Simulation summary

Nb₂WReS₈ (niobium tungsten rhenium sulfide) in Amm2, no. 38
functional: r2SCAN+rVV10
electronic density of states near the Fermi level (within about 0.4 eV): 0.330 states/eV per atom
energy measured from that of the Pmm2 ordering with an unlike-pair fraction of 0%: -64.85 meV per atom

intermetallic Co₃Ni in R3̄m, no. 166
functional: MACE-MPA-0 (machine-learned potential)
remark: without LO-TO splitting
highest phonon wavenumber at q = 0 (without LO–TO splitting): 241 cm⁻¹

InGaAs₂ (indium gallium arsenide) in P3m1, no. 156
functional: r2SCAN
volume per atom: 26 Å³/atom

intermetallic Ti₄Mo₃ in R3̄m, no. 166
functional: SevenNet-0 (machine-learned potential)
remark: without LO-TO splitting
highest phonon wavenumber at q = 0 (without LO–TO splitting): 234 cm⁻¹

Cs₂CeI₆ (cesium cerium iodide) in Fm3̄m, no. 225
functional: PET-OMat-S (machine-learned potential)
G_Hill: 3.65 GPa
Young's modulus (Voigt–Reuss–Hill average): 9.22 GPa
c11: 9.97 GPa
c12: 4.70 GPa
c44: 4.55 GPa
Poisson's ratio (Voigt–Reuss–Hill average): 0.262

HfSc2Pt2Ag3 in Amm2
functional: HSE06
electronic density of states near the Fermi level (within about 0.2 eV): 0.426 states/eV per atom

C₈H₄I₂O₂ in C2/c, no. 15
functional: r2SCAN+D3(BJ)-ATM
theoretical band gap: 3.6 eV

intermetallic Co₂PtCu in P4mm, no. 99
functional: PBEsol
remark: without LO-TO splitting
highest phonon wavenumber at q = 0 (without LO–TO splitting): 274 cm⁻¹

GeRu₄Si₃ in R3, no. 146, +2.4% strain along [11̄00], no Poisson relaxation
functional: TASK
theoretical band gap: 0.2 eV

Y2SiCrO8 in I-4
functional: mTASK
theoretical band gap: 1.1 eV

LiIn₂F₆ (lithium indium fluoride) in P321, no. 150
functional: PBEsol
electronic density of states near the Fermi level (within about 0.2 eV): 0.146 states/eV per atom

BaCaAl₄O₈ (barium calcium aluminum oxide) in Pm, no. 6
functional: HSE12
theoretical band gap: 6.5 eV

CoGePtSi in Pmc2₁, no. 26, applied [001]–[100] shear of +3.6%
functional: r2SCAN
electronic density of states near the Fermi level (within about 0.2 eV): 0.201 states/eV per atom
strain energy per atom: 5.951 meV per atom
shear stress τ: 3.845 GPa

CdNiOS in P4/nmm, no. 129
functional: r2SCAN
mass density: 5.925 g/cm^3
mean nearest-neighbour distance: 2.253 angstrom
lattice constant a: 3.750 angstrom
unit cell dimension c: 8.737 angstrom
mean distance d_avg of the 4 nearest atoms from the Ni site: 1.914 angstrom

Pd4In3 in R-3, +0.75% uniaxial strain along [1-100]
functional: HSE06
electronic density of states near the Fermi level (within about 0.4 eV): 0.290 states/eV per atom
strain energy per atom: 0.143 meV per atom
uniaxial stress (tension positive): 0.496 GPa

Cd8SeTe7 in Pmm2
functional: Stillinger-Weber (force field)
bulk modulus B0: 44 GPa